DFT results

* triclinic Co2Ni3Pt5Cu6 in P1, P1-type order, 59% pairs of dissimilar atoms: DFT-PBEsol mean atomic volume 12.4 Å³ per atom
* monoclinic RuInO4 in P2_1/c: mBEEF calculated E_g 0.00 eV
* TiPd in P4/nmm: WC D(E) averaged from about 0.2 eV below to about 0.2 eV above E_F 1.017 states/eV per atom, avg. Fermi velocity v_F 2.419 10⁵ m/s
* orthorhombic Ga2GeO5 in Pnnm: PET-OMAD-S (machine-learned potential) mean atomic volume 12.4 Å³ per atom